* Ag3CaB [P-6m2], with the lattice vectors of CaPt3B: DFT (r2SCAN) mean nearest-neighbour distance 2.366 Å, Ag-site bond length averaged over the 2 nearest neighbours 2.206 Å
* VBa3Se5 [I4/mcm]: EV93 max. atomic spin moment ms 1.072 Bohr magnetons
* Zr2CaBaO6 [Imm2]: DFT-PBEsol enthalpy of formation -3.3 eV/atom
* AuBa2P [R-3m]: DFT-PBEsol (remark: without LO-TO splitting) ω_max(Γ) 192 cm⁻¹
* CsRbK2Au2Sb2 [Pm], -1% biaxial strain in the (001) plane: PET-MAD-S 1.6 (machine-learned potential) volume 37 Å³ per atom
* ZrCd3 [P4/mmm]: DFT (r2SCAN) phonon-limited basal-plane resistivity at 300 K 11.16 micro-ohm cm, c-axis electron-phonon resistivity at 300 K 17.61 micro-ohm cm, electron-phonon coupling strength λ 0.305, electronic mean free path at T = 300 K 10.91 nm
* AlWO4 [Cmmm], uniaxial strain ∥ [001]: -1.5%: PET-OMat-S (machine-learned potential) (remark: doubtful: it relaxed to a cell whose proportions differ from the given one's by over 8%) lowest Γ-point phonon frequency excluding acoustic modes (imaginary reported as negative) 149.7 cm⁻¹
* CdLi2I4 [P-42m], (001) plane strained biaxially by -1.2%: DFT (LDA) strain energy Es 0.441 meV atom⁻¹, half-trace of the in-plane stress tensor (compression negative) -0.188 GPa